Calculated properties

Task: estimate the r2SCAN result for post-perovskite Mn2O3 (Cmcm).
Answer: D<sub>calc</sub> 5.61 g/cc, energy above the lowest-energy combination of other phases 89 meV/atom and E<sub>coh</sub> per atom 4.98 eV atom⁻¹
As measured, Mn2O3 (Ia-3) has a cohesive energy of 2267.9 kJ/mol (enthalpy of atomisation at 298 K). As measured, Mn2O3 (α, Ia-3) has a density of 4.89 g/cm³ (298 K).

Task: estimate the PBE result for tetragonal Ti<sub>2</sub>RePd (No. 123).
Answer: D<sub>calc</sub> 10.39 g/cc, E<sub>coh</sub> per atom 6.08 eV atom⁻¹ and density of states at the Fermi level 0.81 per eV per atom

Q: What does PBE give for NaP (P21/c)?
A: The formation energy is -0.4 eV atom⁻¹.

Q: What does HSE06+D3 give for CaThN2 (I41/amd)?
A: The computed E<sub>g</sub> is 1.7 eV.

Task: estimate the r2SCAN+rVV10 result for tetragonal AgBa<sub>2</sub>IO<sub>6</sub> (No. 87).
Answer: volume per atom 15 Å^3/atom

Task: estimate the PBE result for A15 Ta (spin-paired calculation).
Answer: D<sub>calc</sub> 16.04 g/cc, E<sub>coh</sub> per atom 8.11 eV atom⁻¹ and density of states at the Fermi level 0.67 per eV per atom
Measurements on Ta (Im-3m) find a density of 16600 kg/m³ (at STP) and a cohesive energy of 186.9 kcal/mol.

Task: estimate the r2SCAN+rVV10 result for hexagonal LiCdP (No. 186).
Answer: D<sub>calc</sub> 4.47 g/cc, energy above the lowest-energy combination of other phases 65 meV/atom and E<sub>coh</sub> per atom 2.66 eV atom⁻¹

Q: What does DD-r2SCANH with spin-orbit coupling give for tetragonal Li<sub>4</sub>BaTe<sub>3</sub> (No. 123)?
A: The DD-r2SCANH minimum direct gap minus fundamental gap is 0.00 eV.

Task: estimate the r2SCAN+U result for monoclinic Li<sub>2</sub>Ag<sub>2</sub>Bi<sub>2</sub>NiO<sub>8</sub> (No. 10).
Answer: total magnetic moment per atom 0.0 μ_B/atom

Task: estimate the r2SCAN+rVV10 result for trigonal Th<sub>2</sub>CF<sub>2</sub> (No. 164).
Answer: volume per atom 17 Å^3/atom

Q: What does r2SCAN+U give for orthorhombic CdCrF<sub>5</sub> (No. 71)?
A: The formation energy is -2.8 eV atom⁻¹.

Task: estimate the r2SCAN with spin-orbit coupling result for calcite-type FeBO<sub>3</sub>.
Answer: canting-induced net magnetic moment per magnetic atom 0.074 μ_B and angle of spin canting 0.89 °

Q: What does HSE06 give for cubic Cs<sub>2</sub>KTlF<sub>6</sub> (No. 225)?
A: The formation energy is -2.5 eV atom⁻¹.

Task: estimate the r2SCAN result for tetragonal NaBaFe<sub>2</sub>O<sub>6</sub> (No. 123).
Answer: formation energy -1.7 eV atom⁻¹

Q: What does r2SCAN give for Ir2MnAl (Cmcm)?
A: The formation energy is -0.8 eV atom⁻¹.

Q: What does r2SCAN+U give for tetragonal Ra<sub>3</sub>FeIrO<sub>7</sub> (No. 107)?
A: The formation energy is -2.1 eV atom⁻¹.

Task: estimate the PBE result for tetragonal KIr<sub>2</sub>B<sub>2</sub> (No. 139).
Answer: total magnetic moment per atom 0.0 μ_B/atom

Q: What does HSE06 give for hexagonal Sc<sub>2</sub>CF<sub>2</sub> (No. 186)?
A: The computed E<sub>g</sub>^dir is 2.36 eV.

Task: estimate the HSEsol result for tetragonal LiTlHgTe<sub>2</sub> (No. 119).
Answer: formation energy -0.5 eV atom⁻¹

Q: What does r2SCAN give for orthorhombic Rb<sub>3</sub>InSn<sub>4</sub> (No. 63)?
A: The volume per atom is 44 Å^3/atom.

Q: What does r2SCAN+rVV10 give for α-V<sub>2</sub>O<sub>5</sub> (No. 59)?
A: The Li insertion capacity is 142 mAh/g and the V<sub>avg</sub> for Li intercalation is 3.16 V.

Task: estimate the r2SCAN+U result for tetragonal Sr<sub>7</sub>Mn<sub>2</sub>O<sub>11</sub> (No. 139).
Answer: formation energy -2.8 eV atom⁻¹

Task: estimate the r2SCAN+rVV10 result for triclinic TaCCl<sub>4</sub>F<sub>4</sub> (No. 1).
Answer: formation energy -2.0 eV atom⁻¹

Q: What does r2SCAN give for tetragonal TiBeAs (No. 139)?
A: The D<sub>calc</sub> is 5.40 g/cc, the energy above the lowest-energy combination of other phases is 210 meV/atom, the E<sub>coh</sub> per atom is 4.29 eV atom⁻¹ and the density of states at the Fermi level is 0.46 per eV per atom.